Calculated properties

PET-MAD-S 1.6 (machine-learned potential) predicts that zinc-blende SiGe (F-43m) (+1.6% biaxial strain in the (110) plane) has an elastic strain energy of 5.445 meV per atom and a ⟨σ_∥⟩ (tension positive) of 2.549 GPa. PET-OMat-S (machine-learned potential) predicts that Sn3GeTe3Se (R3m, rhombohedral) (-2% biaxial strain parallel to (0001)) has an elastic strain energy of 2.912 meV per atom and a ⟨σ_∥⟩ (tension positive) of -0.764 GPa. PET-OMat-S (machine-learned potential) gives CuVO4 (Imma, orthorhombic) (+3% uniaxial strain parallel to [001]) an elastic strain energy of 1.062 meV per atom and a uniaxial stress σ (positive in tension) of 0.876 GPa. hybrid DFT (HSE06) gives ZnCdSeTe (P3m1, trigonal) (+3% biaxial strain in (10-10), no Poisson relaxation) (remark: doubtful: it includes the strain energy of another functional's geometry) an elastic strain energy of 24.20 meV per atom.